Computed values

amorphous In-Ga-Zn-O (In:Ga:Zn = 5:1:6), O atom (bonded to 2 In and 2 Zn; 3.99 Å from the defect) at interstitial H (charge +1; as a hydroxyl; nearest metals Ga at 2.6 Å, In at 2.7 Å, In at 2.8 Å, In at 2.9 Å and Zn at 3.3 Å) by r²SCAN (remark: such values missed their lab check; a learned potential made the glass) -> nuclear quadrupole coupling constant C_Q of ¹⁷O -1.99 MHz, EFG asymmetry parameter η 0.77
gas-phase dissociation SeCl(NHtBu) → Se(NHtBu) + Cl by PBE0-D3(BJ)//ωB97X-D3(BJ) (remark: not checked against measurements) -> D_0 2.58 eV
alpha-quartz silica, O monovacancy adjacent to S at the O position, charge -1, spin 1/2, about C1 symmetry, nucleus: Si with 4 O at 1.58 to 1.62 Å, 5.18 Å from the atom with the most spin by HSE06 (remark: a lower, rearranged state exists; the isotropic part lacks core polarization) -> isotropic hyperfine interaction with the ²⁹Si nucleus -17.8 MHz, axial spin-dipolar term b of the ²⁹Si A-tensor (A∥ = a_iso + 2b) -1.30 MHz
iodine atom on iridium (111) at a MeCp precoverage of 1.9 per nm², 1.61 nm² surface supercell by rev-vdW-DF2 -> d_min(I–Ir), adsorbate I to surface Ir 2.76 angstrom
4H-silicon carbide, vanadium at the Si position adjacent to P at the Si position, 4H polytype, charge 0, spin 1, on the quasi-cubic site of Si and the quasi-cubic site of Si, about C1 symmetry, nucleus: C with 3 Si at 1.84 to 1.85 Å and 1 V at 2.05 Å, 2.05 Å from the atom with the most spin by PBEsol on HSE06 geometries -> ¹³C isotropic hyperfine parameter a_iso -12.2 MHz, dipolar ¹³C hyperfine coupling constant T (A∥ = a_iso + 2T) 0.48 MHz, ∫(ρ↑ − ρ↓) dV over the atom's Voronoi cell 0.007 electrons
bare monoclinic HfO2(-111), C atom (bonded to 3 H and N; C-N 1.43 Å) of intact adsorbed Ta(NMe2)5, coverage 0.76 per nm² by HSE06 ΔSCF on r²SCAN+rVV10 geometries (remark: its lab check passed, but had no case like this; partly dissociated, with a bond stretched by over 18%) -> binding energy E_b of the carbon 1s level with respect to the vacuum level of the surface without adsorbates (calibrated to one measured line) 290.93 eV
monoclinic zirconia in P2₁/c, Hf at the Zr position adjacent to Cl at the O position, charge state 0, total spin 1/2, O site with CN = 3 (avg. O–Zr 2.09 Å), point group ≈ C1 by PBEsol on HSE06 geometries -> N↑ − N↓ summed over all Cl atoms 0.01 electrons, N↑ − N↓ summed over all Hf atoms 0.00 electrons, N↑ − N↓ summed over all O atoms 0.30 electrons, N↑ − N↓ summed over all Zr atoms 0.69 electrons
dissociation step *CH₃OH → *CH₃ + *OH on F/Mo(321) with 10.8 F atoms per nm² already on the surface, 1.11 nm² surface supercell by harmonic transition-state theory on rev-vdW-DF2 (remark: this method missed its lab check on clean surfaces' barriers; a structure isn't fully relaxed) -> log₁₀ of the forward rate constant k_f (s⁻¹) at 200 °C 5.1, log₁₀ of the forward rate constant k_f (s⁻¹) at 300 °C 7.0, log₁₀ of the forward rate constant k_f (s⁻¹) at 400 °C 8.4, log₁₀(k_−1/s⁻¹), reverse step, per site with θ = 1 for each reacting adsorbate, T = 300 °C -2.3, log10(reaction probability per collision from the gas) at 300 °C, site blocking by the layer ignored -5.3
otherwise clean Ge(001)-2×1, reaction BCl2* → BCl* + Cl* (decomposition of an adsorbed fragment; the group's Cl moves to a surface Ge atom that is three or more bonds from its site, and its B atom bonds to a surface Ge atom that is bonded to its site) at neighbouring atoms of two dimers in one row (Ge-BCl2 and Ge-Cl), 2.56 nm² cell by r²SCAN+rVV10 (remark: this method missed its lab check on barriers) -> activation barrier 0.93 eV
amorphous Ga-Zn-O with Ga:Zn = 5:1, Ga atom (bonded to 5 O; 2.03 Å from the defect) at an O vacancy holding one H (charge +1; as H on metal; the missing O was bonded to 3 Ga; nearest metals Ga at 1.8 Å, Ga at 1.8 Å, Ga at 2.0 Å, Zn at 2.9 Å and Ga at 3.0 Å) by HSE06 on r²SCAN geometries (remark: such values missed their lab check; a learned potential made the glass) -> ⁷¹Ga quadrupolar coupling constant C_Q -15.5 MHz
an adlayer of OH on Rh(100), 1.16 nm² cell by RPBE//rev-vdW-DF2 -> ΔE_f per adsorbate at 0.9 nm^-2 vs. H₂O(g) and H₂(g), mean 0.13 eV, ΔE_f per adsorbate at 3.4 nm^-2 vs. H₂O(g) and H₂(g), mean -0.03 eV, ΔE_f per adsorbate at 6.9 nm^-2 vs. H₂O(g) and H₂(g), mean -0.03 eV, ΔE_f per adsorbate at 10.3 nm^-2 vs. H₂O(g) and H₂(g), mean 0.20 eV, ΔE_f per adsorbate at 12.0 nm^-2 vs. H₂O(g) and H₂(g), mean 0.30 eV, ΔE_f per adsorbate at 13.8 nm^-2 vs. H₂O(g) and H₂(g), mean 0.38 eV
zinc oxide, Mo at the Zn position, net charge: +2, number of unpaired electrons: 2 by r²SCAN + T-matrix (remark: not checked against measurements; the defect's scattering is probably a little low; a charged defect's resonance can depend on the cell's size; leaves out scattering by the defect's spin or reorientation; rough, as an atom is too loosely held to be harmonic; its structure depends on the supercell's size) -> lowest resonance frequency in phonon scattering from the phase shifts, including broad resonances 1.3 THz
amorphous In-Ga oxide (In:Ga = 1:5), O atom (bonded to 1 In and 2 Ga; 2.80 Å from the defect) at an O vacancy holding one H (charge +1; as H on metal; the missing O was bonded to 3 Ga; nearest metals Ga at 1.9 Å, Ga at 2.1 Å, Ga at 2.4 Å, Ga at 3.4 Å and Ga at 3.6 Å) by HSE06 on r²SCAN geometries (remark: such values missed their lab check; a learned potential made the glass; includes a lasting rearrangement of the glass) -> nuclear quadrupole coupling constant C_Q of ¹⁷O 4.80 MHz
hydroxylated α-Al₂O₃(0001) termination with 15.3 μ-OH/nm², C atom (in a molecule with no bond to the surface; bonded to 2 H and 2 C; one of 2 alike) of intact adsorbed BuPO3H2, coverage = 0.73/nm2 by r²SCAN ΔSCF on r²SCAN+rVV10 geometries (remark: its lab check passed, but had no case like this) -> binding energy E_b of the carbon 1s level with respect to the vacuum level of the surface without adsorbates (calibrated to one measured line) 289.78 eV
elementary step CCHCHCHC* → CHCHC* + CHC* on the Al-terminated D0₂₃-ZrAl₃(110) slab by optB88-vdW//rev-vdW-DF2 (remark: the same calculation in rev-vdW-DF2 missed its lab check) -> intrinsic activation energy of the surface step, from the adsorbed reactant 1.24 eV
clean NiSi(010) surface (indexed in Pnma with b as the shortest axis), C atom (in C4H9S; bonded to 2 H, C and S) of reacted BuSH (split into C4H9S (on Si) and H (on Si)), coverage = 0.89/nm2 by RPBE ΔSCF on r²SCAN+rVV10 geometries (remark: not checked against measurements; the thin slab distorts; the surface is metastable, as it has a lower form; other products may be lower) -> core-level C 1s binding-energy shift (relative to C bonded to 2 H, C and S in gaseous BuSH, after adding the adsorbate-free surface's work function) -1.83 eV
atomic Cl adsorbed on Ru/Si-terminated CsCl-type RuSi(110) precovered with 13.4 O per nm², 0.97 nm² surface supercell by RPBE//rev-vdW-DF2 (remark: the same calculation in rev-vdW-DF2 missed its lab check on clean surfaces; the surface itself rearranges; the layer rearranges into a higher form than its reference, and a lower one may exist; an adsorbed state may be short-lived; the layer has a lower arrangement that the search missed; may include a further rebuilding of the surface) -> binding energy to the surface (negative if bound) -2.48 eV, weakening of adsorption relative to the clean surface (positive if weaker) 0.04 eV
magnesium oxide, Ti at the Mg position adjacent to B at the Mg position, lowest formation energy configuration for each q by r²SCAN (remark: the supercell may bias an open shell's anisotropy; not checked against measurements) -> lowest principal elastic dipole moment at charge +1 and E_F = E_v (positive sign: defect expands the lattice) 3.0 eV, intermediate principal value of the elastic dipole tensor (positive = expansive) for charge state +1, Fermi level at the VBM 7.5 eV, P_1 in the +1 charge state for E_F = E_v (elastic dipole principal values ordered P_1 ≥ P_2 ≥ P_3, positive for dilatation of the crystal) 10.0 eV
Al(CH3CH(CH2)CH3)2I adsorbed on Al/Cu-terminated θ-CuAl2(101) by optB88-vdW//rev-vdW-DF2 (remark: the same calculation in rev-vdW-DF2 missed its lab check on binding energies; some starts fell apart, so it may be short-lived) -> harmonic Gibbs free energy of adsorption at 10 Pa and 200 °C -0.16 eV, harmonic Gibbs free energy of adsorption at 10 Pa and 300 °C 0.12 eV, harmonic Gibbs free energy of adsorption at 10 Pa and 400 °C 0.41 eV
Ni at the Σ13 symmetric tilt grain boundary of hcp Ru with boundary plane (314̄0) and tilt axis [0001], A = 0.83 nm² per solute by RPBE (remark: only its sign in r2SCAN was checked against measurements; the host has moments that may be an artifact) -> Rice-Wang change in work of separation per solute atom, solute at its most stable site on either fracture surface (negative if embrittling) -0.34 eV
zinc-blende GaAs in F-43m, As on Ga's site next to B on Ga's site, charge +1, spin 1/2, about Cs symmetry, nucleus: As with 1 B at 2.13 Å, 2 Ga at 2.51 Å and 1 As at 2.65 Å, with the most spin by DD-PBE0 on HSE06 geometries (remark: the isotropic part lacks core polarization) -> isotropic part of the ⁷⁵As hyperfine interaction 257 MHz, b(⁷⁵As) (anisotropic hf term, A∥ = a + 2b) 85.1 MHz
β-Si3N4(0001) with 6.0 NH2 and 6.0 NH per nm², reaction N-H* + Ti(OEt)4 → N-Ti(OEt)3* + EtOH (first ligand exchange), 1.50 nm² cell by transition-state theory on r²SCAN+rVV10 (remark: this method missed its lab check on barriers; the products lie above the transition state) -> log10 surface reaction rate constant (s⁻¹, from the adsorbed state, 100 °C) 5.4, log10 surface reaction rate constant (s⁻¹, from the adsorbed state, 200 °C) 7.0, log10 surface reaction rate constant (s⁻¹, from the adsorbed state, 300 °C) 8.0, log10 surface reaction rate constant (s⁻¹, from the adsorbed state, 400 °C) 8.8
α-AlF₃(011̄2) at the hexacoordinated surface site, reaction Al(Me2amd)3* → Al vacancy + Al(Me2amd)3(g) (Me2amd = N,N'-dimethylacetamidinate) at a top Al atom (originally bonded to 6 F), surface unit cell of 1.92 nm² by RPBE//r²SCAN+rVV10 (remark: not checked against measurements; a state may be metastable) -> energy required for desorption of the etch product 0.21 eV
cristobalite-like GeSe2 in I-42d, Nb on Ge's site by r²SCAN+rVV10 (remark: the spin is unsure) -> unpaired-spin count for q = +1 0.0, unpaired-spin count for q = 0 1, unpaired-spin count for q = -2 1, m_loc(Nb), q = 0, PAW-sphere projection 0.63 μ_B, m_loc(Nb), q = -2, PAW-sphere projection 0.63 μ_B
P-doped ZnO (P63mc, 1.39% of Zn sites substituted, 5.9×10²⁰ cm⁻³), neutral impurities periodically arranged on sites of 3m symmetry, cell dimensions from r2SCAN for the undoped crystal by r²SCAN (remark: the same calculation in HSE06 missed its lab check) -> optical effective mass change with SOC relative to the value without SOC (undoped host, rigid bands, equal electron count) 0.0 %
aluminum nitride, Si at the Al position adjacent to O at the N position, charge -1, spin 1/2, about Cs symmetry, nucleus: O with 3 Al at 1.75 to 1.82 Å, part of the defect, 2.73 Å from the atom with the most spin by PBEsol on HSE06 geometries -> ¹⁷O isotropic hyperfine coupling constant 5.04 MHz, ¹⁷O anisotropic hfi parameter (A∥ − a)/2 -3.43 MHz, e²qQ/h for ¹⁷O 3.40 MHz, ∫(ρ↑ − ρ↓) dV over the atom's Voronoi cell 0.022 electrons
carbon in Fd3̄m, Si substitutional adjacent to a S substitutional, charge -1, spin 1/2, about Cs symmetry, nucleus: C with 4 C at 1.53 to 1.55 Å, 2.36 Å from the atom with the most spin, mean of 2 alike by r²SCAN on HSE06 geometries (remark: in a test radical the isotropic part was over 25% off the all-electron value) -> ¹³C isotropic hyperfine parameter a_iso 27.1 MHz, dipolar ¹³C hyperfine coupling constant T (A∥ = a_iso + 2T) 1.20 MHz
non-crystalline Al₂O₃ layer over a non-crystalline In₃GaZn₂O₈ underlayer, O atom (bonded to 1 H at 1.02 Å and 2 Al at 1.75 to 1.81 Å; bonded to the added H; 3.6 Å into the amorphous Al2O3 from the interface) at interstitial H (charge +1; 4.1 Å into the amorphous Al2O3 from the interface) in a stack by HSE06 ΔSCF (remark: atoms' shifts narrowly missed their lab check; one small model of the interface; includes a wider rearrangement of the stack) -> O 1s CLS vs. mean BE inside defect-free a-Al₂O₃ 1.36 eV
HfAl₂O₅ in non-crystalline form, reaction Hf-O + H2 → Hf-H + H-O of one molecule with one Hf-O bond, for one 2.11 Å bond chosen as representative, with 8 O around the Hf under attack and 2 Al plus 1 Hf around the leaving O, at 106° and 113° to the bond by PBE0-D3(BJ) on r²SCAN+rVV10 geometries (remark: the same calculation in r2SCAN+rVV10 missed its lab check on reaction energies; a learned potential made the glass; other bonds change too; the search is unsure in glasses with a metal; the attacked bond doesn't fully break) -> E(product) − E(empty glass) − E(free molecule) 1.66 eV
an O vacancy in amorphous InGaZnO4, mean over 8 sites with 2 Ga + 1 Zn around the O site, Fermi level at the conduction band minimum, against ½O2 by HSE06 (remark: a learned potential made the glass; not checked against measurements) -> E_form, charge state +2 2.96 eV